Computed values

According to rev-vdW-DF2, the band of the twist of BH2 bonded to Ge and Si (mixed with the wag of H bonded to B and Si; one mode per cell) at the reacting site after the step B2H6(g) → BH3* + BH3(g) (at the two atoms of one dimer (bare Si and bare Ge)) on otherwise H-covered Si(001)-2×1 (2.4 nm² cell) (remark: not checked against measurements; the product may have lower forms) has an absolute IR intensity A per cell (E-field perpendicular to the surface) of 0.0 km/mol.
At the r2SCAN+rVV10 level, the band of the bend of OH bonded to Si (4 modes per cell) at the reacting site after the step O-H* + SiMe3Cl → O-SiMe2Cl* + CH4 on (101) surface of α-cristobalite SiO2 with 4.9 Q³ silanols/nm² (1.6 nm² cell) (remark: not checked against measurements; the product may have lower forms) shows an absolute IR intensity A per cell (E-field perpendicular to the surface) of 220 km/mol.